Simulation summary

According to HSE, a (11-20)-oriented Gd2CCl surface [R-3m] (3.6-Å-thick slab) (remark: doubtful: it includes the strain energy of another functional's geometry) has a surface energy of 0.95 J/m². At the DFT-LDA level, a Se-on-O substitution (next to 1 Si) in Ba3SiO5 [I4/mcm] (1 out of 20) shows a theoretical widest gap near the Fermi level of 3.478 eV and a theoretical gap between filled and empty levels of 3.478 eV. At the r²SCAN level, CdZnGe2O6 [R3] shows a density of 6.947 g/cm³, a mean distance to the nearest neighbour of 1.928 Å, a lattice constant a of 5.156 Å, a lattice constant c of 13.05 Å, a mean distance from Zn to its 3 nearest neighbours of 2.037 Å and a mean distance from Cd to its 3 nearest neighbours of 2.153 Å. According to PET-OMat-S (machine-learned potential), a (1 0 0)-oriented In3Ag2 surface [P4/mbm] (7.5-Å-thick slab) has a surface energy of 0.44 J/m². According to r²SCAN, the (11-20) surface of SrNiAl2 [R3m] (4.2 Å film) has a work function of 3.62 eV. According to r²SCAN, a neutral vacancy on the Zn sublattice (next to 10 Zn) in Zn11NiY [P-1] (26-atom host supercell) has a density of states within about 0.4 eV of the Fermi level of 0.388 states/eV per atom. According to PBEsol+DMFT, a Cd-on-La substitution in orthorhombic TiLaO3 [Pnma] (x_Cd = 25%) has a largest lasting moment of a d shell in the paramagnet of 0.348 μB and a largest instantaneous moment of a d shell of 1.306 μB. At the HSE level, a (10-10)-oriented Cu2NiPd surface [R-3m] (5.2-Å-thick slab) (remark: doubtful) shows a work function of 4.44 eV. According to GGA-PBEsol, a (10-10)-oriented Al3CoTa2 surface [P63/mmc] (8.8-Å-thick slab) has a density of states within about 0.2 eV of the Fermi level of 0.568 states/eV per atom. According to r²SCAN+rVV10, a (0001)-oriented Zn6Ti surface [R-3m] (20.7-Å-thick slab) has a work function of 4.01 eV. According to GGA-PBEsol, a neutral vacancy on the Zn sublattice in Zn2HgCdSe4 [Pmm2] (32-atom cell, μ_i = μ_i(pure element)) has a defect formation energy of 2.97 eV. At the vdW-DF3-opt2 level, an atomically thin sheet of Zr3S2Se3Te shows an ionization potential of 5.40 eV.